| Formula | Case | Functional | Remark | Result |
|---|---|---|---|---|
| adlayer of atomic Ni on Ni/Si-terminated NiSi(010) (axes b < a < c) | periodic surface cell of 1.16 square nanometres | optB88-vdW//rev-vdW-DF2 | not checked against measurements; the surface itself rearranges; at best metastable in rev-vdW-DF2; may be far too high, as forms that rebuild the surface were set aside | ΔE<sub>f</sub> per adsorbate at 23.4 nm^-2 vs. Ni(s), mean 0.05 eV |
| adlayer of dmap on Al-terminated NiAl(100) | 1.49 nm² cell, dmap: 1-dimethylamino-2-propoxide | r²SCAN+rVV10//rev-vdW-DF2 | not checked against measurements | mean energy of formation per adspecies at a surface density of 4.7 nm⁻², relative to CH<sub>4</sub>, H<sub>2</sub>O, NH<sub>3</sub> and H<sub>2</sub> gases 3.38 eV |
| F adlayer on the Ir(100) surface | periodic surface cell of 1.19 square nanometres | rev-vdW-DF2 | - | E<sub>form</sub> per adsorbate (mean, 0.8 nm⁻², F<sub>2</sub>(g) reference) -2.71 eV; E<sub>form</sub> per adsorbate (mean, 2.5 nm⁻², F<sub>2</sub>(g) reference) -2.75 eV; E<sub>form</sub> per adsorbate (mean, 5.0 nm⁻², F<sub>2</sub>(g) reference) -2.73 eV; E<sub>form</sub> per adsorbate (mean, 7.6 nm⁻², F<sub>2</sub>(g) reference) -2.67 eV; E<sub>form</sub> per adsorbate (mean, 10.1 nm⁻², F<sub>2</sub>(g) reference) -2.58 eV; E<sub>form</sub> per adsorbate (mean, 13.4 nm⁻², F<sub>2</sub>(g) reference) -2.50 eV |
| an adlayer of TiCp on Si/Ti-terminated C54-TiSi2(131) (axes a < b < c) | 1.84 nm² cell | rev-vdW-DF2 | not checked against measurements | integral formation energy per adsorbate at 3.8 nm⁻², Ti(s)/CH<sub>4</sub>(g)/H<sub>2</sub>(g) references 3.73 eV; integral formation energy per adsorbate at 4.3 nm⁻², Ti(s)/CH<sub>4</sub>(g)/H<sub>2</sub>(g) references 4.03 eV; integral formation energy per adsorbate at 5.4 nm⁻², Ti(s)/CH<sub>4</sub>(g)/H<sub>2</sub>(g) references 4.48 eV |